{"compound": "Cd3ZnS3Te", "space_group": "R3m", "system": "(11-20) surface, 4.1 Å film", "method": "HSE06", "remark": "doubtful: it includes the strain energy of another functional's geometry", "surface energy [J/m²]": 0.68}
{"compound": "tetragonal Nb-V-Mo compound NbV2Mo", "space_group": "P4/mmm, no. 123", "system": "(1 1 0) face, 6.5 Å slab", "method": "r²SCAN", "surface energy [J/m²]": 2.61}
{"compound": "KTlAu2Te2", "space_group": "P-3m1", "system": "(11-20) surface, 7.0 Å film", "method": "HSE06", "remark": "doubtful: it includes the strain energy of another functional's geometry", "surface energy [J/m²]": 0.21}
{"compound": "tetragonal V-Ir-Zn compound VIr2Zn", "space_group": "P4/mmm, no. 123", "system": "(1 1 0) face, 9.9 Å slab", "method": "rev-vdW-DF2", "remark": "doubtful: it includes the strain energy of another functional's geometry", "surface energy [J/m²]": 2.61}
{"compound": "trigonal nickel zinc germanide (Ni2Zn2Ge)", "space_group": "P-3m1, no. 164", "system": "(10-10) face, 6.8 Å slab", "method": "r²SCAN", "surface energy [J/m²]": 1.73}
{"compound": "TiNb2Si2", "space_group": "P4/mbm", "system": "(101) surface, 9.2 Å film", "method": "vdW-DF2", "remark": "doubtful: it includes the strain energy of another functional's geometry", "surface energy [J/m²]": 2.09}
{"compound": "trigonal strontium zinc phosphide (SrZn2P2)", "space_group": "P-3m1, no. 164", "system": "(11-20) face, 4.0 Å slab", "method": "MACE-MPA-0 (machine-learned potential)", "surface energy [J/m²]": 0.66}
{"compound": "orthorhombic mercury zinc sulfide (Hg2ZnS3)", "space_group": "Cmc2_1, no. 36", "system": "(0 1 0) face, 10.5 Å slab", "method": "WC", "remark": "doubtful: it includes the strain energy of another functional's geometry", "surface energy [J/m²]": 0.28}
{"compound": "trigonal La-Pt-Zn compound La2Pt6Zn", "space_group": "P-3m1, no. 164", "system": "(0001) face, 6.1 Å slab", "method": "BEEF-vdW", "remark": "doubtful: it includes the strain energy of another functional's geometry", "surface energy [J/m²]": 0.78}
{"compound": "orthorhombic Pb2SeTe", "space_group": "Pmn2_1, no. 31", "system": "(1 0 0) face, 11.4 Å slab", "method": "r²SCAN", "surface energy [J/m²]": 0.35}
{"compound": "orthorhombic Ni-Cu-Al compound Ni2CuAl", "space_group": "Pmmm, no. 47", "system": "(1 1 0) face, 8.2 Å slab", "method": "HSE12s", "remark": "doubtful: it includes the strain energy of another functional's geometry", "surface energy [J/m²]": 1.68}
{"compound": "cubic Sr-In-Sn compound Sr2InSn", "space_group": "Fm-3m, no. 225", "system": "(1 1 0) face, 11.3 Å slab", "method": "HSE06", "remark": "doubtful: it includes the strain energy of another functional's geometry", "surface energy [J/m²]": 0.49}
{"compound": "trigonal Pt-Ni-Cu compound PtNi2Cu3", "space_group": "P3m1, no. 156", "system": "(11-20) face, 6.5 Å slab", "method": "EAM (force field)", "surface energy [J/m²]": 2.06}
{"compound": "Ni4GeSi3", "space_group": "Pmn21", "system": "(100) surface, 8.3 Å film", "method": "PBEsol", "surface energy [J/m²]": 2.01}
{"compound": "hexagonal Mn-Sn compound MnSn", "space_group": "P6/mmm, no. 191", "system": "(10-10) face, 16.9 Å slab", "method": "PBEsol", "surface energy [J/m²]": 1.45}
{"compound": "Hf3Al2", "space_group": "P42/mnm", "system": "(100) surface, 15.0 Å film", "method": "HISS", "remark": "doubtful: it includes the strain energy of another functional's geometry", "surface energy [J/m²]": 2.22}